Calculated properties

formula; space group; functional; bulk modulus [GPa]
Au2Te2S; #12; DFT-PBEsol; 23
Sn6S5Se; #164; DFT (LDA); 64